Calculated properties

Calculations on LaZr₂Cu in P4mm with r²SCAN yield an interband contribution to ε2 at 3 eV of 11 and an interband contribution to ε2 at 5 eV of 6.7.
With r2SCAN+rVV10, we obtain for Zr(IO₃)₄ in P4/n an energy separation between the two highest valence bands of 0.00 eV.